Calculated properties

Ni₂PtSi₄ (R3̄m) by r2SCAN meta-GGA => bulk modulus K 181 GPa
La₅Ni₂Sn (I4/mcm) by r2SCAN meta-GGA => bulk modulus K 47 GPa